Computed values

Compound & Method & Segregation energy from the bulk [eV] & Shift of the electron barrier [eV] \\
\hline
Ga substituting for Si in the film (site 10, 5 Ti and 3 Si neighbors) of the amorphous Ti$_{0.50}$Si$_{0.50}$/Si contact (wide sample 6) & HSE06 + spin-orbit coupling & -1.05 & -0.007 \\
a-Ti$_{0.50}$Si$_{0.50}$/Si interface model 3 with P_Si in plane 4 (site 1, 4 Si in the first shell) & r2SCAN (our DFT code, on VASP's structure) & -0.05 & -0.296 \\
a-Ti$_{0.50}$Si$_{0.50}$/Si interface model 5 with B_Si in plane 3 (site 1, 4 Si in the first shell) & r2SCAN (our DFT code, on VASP's structure, k points: 4) & -1.06 & 0.402 \\
a-Ti$_{0.50}$Si$_{0.50}$/Si interface model 11 with Al_Si in plane 3 (site 1, 4 Si in the first shell) & HSE06 (our DFT code, unrelaxed, k points: 2) & -0.85 & 0.375 \\